1. rhombohedral Ga2Al2N3As (space group R3m): PBE formation energy -0.5 eV/atom
2. trigonal GeBi4Te7 (space group P-3m1), +0.5% biaxial strain in the (0001) plane: LDA calculated smallest direct gap 0.304 eV [measured: unstrained GeBi4Te7 (P-3m1): band gap = 0.21 eV (electrical resistivity)]